TiTaGe2Si2 (F222); PET-OMAD-S (machine-learned potential); compression modulus 148 GPa
CoNiPAs (Pmm2); SCAN (remark: doubtful: it includes the strain energy of another functional's geometry); E_form -0.35 eV atom⁻¹